Formula, Symmetry, Method, Mean atomic volume [Å³ per atom]
BaAgCuSb2, P4/nmm, PBEsol, 24